First-principles data

low-density amorphous InGaZnO₄ (5.53 g/cm³), Ga atom (bonded to 4 O; 3.61 Å from the defect) at an O vacancy holding one H (charge -1; as H on metal; the missing O was bonded to 1 In, 2 Ga and 1 Zn; nearest metals Ga at 1.8 Å, In at 2.5 Å, Ga at 2.5 Å, Zn at 2.7 Å and Zn at 2.9 Å) by r²SCAN (remark: such values missed their lab check; a learned potential made the glass; it may ionize in a larger cell; metals trap two of the electrons, and in HSE06 such forms are almost never as stable as charge +1; includes a lasting rearrangement of the glass) → C_Q(⁷¹Ga) -13.4 MHz, quadrupole asymmetry parameter η 0.25